- ScAg₃C (Pm-3m, #221): DFT (PBEsol) density of states within about 0.2 eV of the Fermi energy 0.828 states/eV per atom, polycrystalline shear modulus in the Voigt-Reuss-Hill approximation 41.83 GPa, Young's modulus (Voigt–Reuss–Hill average) 113.5 GPa, elastic tensor component C11 217.4 GPa, elastic tensor component C12 90.15 GPa, elastic tensor component C44 31.38 GPa
- ordered Ge₀.₃₇₅Si₀.₆₂₅ (Amm2, #38), +3% biaxial strain in the (001) plane: r2SCAN meta-GGA lattice parameter a 4.022 angstrom, b lattice parameter 8.036 angstrom, c 10.78 angstrom, ρ 3.414 g/cc, mean nearest-neighbour (NN) spacing 2.407 angstrom, d_min(Ge–first shell) 2.418 angstrom
- NbHfO4 (Cmmm), at 8 GPa: PW91 volume 12.0 Å³ per atom
- wurtzite zinc(II) oxide, -1.5% biaxial strain in the (0001) plane: DFT (PBEsol) lattice parameter a 3.183 angstrom, c 5.294 angstrom, ρ 5.818 g/cc, mean nearest-neighbour (NN) spacing 1.960 angstrom, d_min(O–first shell) 1.960 angstrom, largest O–ligand distance in the first coordination shell 1.964 angstrom; vs lab value: unstrained ZnO (P63mc): a = 3.25, c = 5.204 Å (bulk); unstrained ZnO (zincite, P63mc): density 5.68 g/cm³ (specific gravity)
- Pb2CdSn2Te5 (P4mm): r2SCAN meta-GGA ΔHf -0.18 eV per atom
- In3Al2As5 (R3m), +1% biaxial strain in the (0001) plane: r2SCAN meta-GGA energy difference ΔE with respect to the unstrained lattice 2.144 meV atom⁻¹, average in-plane stress (tensile positive) 1.309 GPa
- ordered GaP₀.₅As₀.₂₅Sb₀.₂₅ (Cm, #8): PET-OMat-S (machine-learned potential) ΔHf -0.29 eV per atom
- ZrSi2O6 (C2), -1% uniaxial strain along [100]: GLLB-SC computed smallest direct gap 9.107 eV
- PtCu3 (Pm-3m): r2SCAN meta-GGA density of states within about 0.2 eV of the Fermi energy 0.404 states/eV per atom
- LaCoAl₂ (Cmmm, #65): PET-OMat-S (machine-learned potential) (remark: without LO-TO splitting) highest-frequency Γ mode without LO–TO splitting 352 cm^-1
- WCrSe₆ (P4/mmm, #123): DFT (PBEsol) ΔHf 0.27 eV per atom
- Al₃PAs₂ (P3m1, #156), +1% biaxial strain in the (0001) plane, other dimensions held: GFN1-xTB (tight binding) energy difference ΔE with respect to the unstrained lattice 2.158 meV atom⁻¹, average in-plane stress (tensile positive) 1.558 GPa
- ordered Ba₀.₅Sr₀.₅ZrO₃ (P4/mmm, #123), +2.4% uniaxial strain along [001], other dimensions held: DFT (PBEsol) (remark: doubtful) hole eff. mass (directional harmonic avg.) 1.268 m₀
- In₂BAlN₄ (I-4, #82), -1% biaxial strain in the (001) plane: PBE+D4 computed smallest direct gap 1.586 eV
- Ni₂HgSi (P4/mmm, #123): DFT (PBE) ΔHf -0.19 eV per atom
- Ba₂FeNbO₆ (BFN) (Amm2, #38), spins alternating (100) planes: DFT (PBE) density of states within about 0.4 eV of the Fermi energy 0.191 states/eV per atom, maximum spin magnetic moment on a single atom 3.382 μ_B, energy relative to the ferromagnetically initialized state -7.76 meV per Fe atom